Simulation summary

According to SevenNet-l3i5 (machine-learned potential), IrCo3Ag (R3m) (remark: without LO-TO splitting) has a highest zone-center phonon of 306 cm⁻¹. According to r²SCAN, Ge2Si (I4/mmm) has a density of states within about 0.2 eV of the Fermi level of 0.412 states/eV per atom, a mean Fermi velocity of 12.44 10⁵ m/s, an elastic constant C11 of 58.87 GPa, an elastic constant C12 of 71.56 GPa, an elastic constant C13 of 60.65 GPa and an elastic constant C33 of 80.10 GPa. At the r²SCAN level, NbP6O12 (R-3) (+2.4% biaxial strain in the (0001) plane) shows a density of states within about 0.4 eV of the Fermi level of 0.283 states/eV per atom. At the r²SCAN level, NiTi<sub>2</sub>F<sub>9</sub> (P-3m1) (remark: doubtful; without LO-TO splitting) shows a highest zone-center phonon of 703 cm⁻¹. According to LDA, Be2SeS (P-4m2) has a theoretical band gap of 2.2 eV. According to r²SCAN, Hg<sub>3</sub>CdSTe<sub>3</sub> (Amm2) ((001) in-plane biaxial strain of +2%) has a volume of 33 Å³ per atom. At the HSE06 level, ZnHg<sub>3</sub>STe<sub>3</sub> (R3m) shows a volume of 31 Å³ per atom. According to r²SCAN, Ga<sub>5</sub>Ir<sub>2</sub>Ba (Immm) has a density of states within about 0.2 eV of the Fermi level of 0.397 states/eV per atom.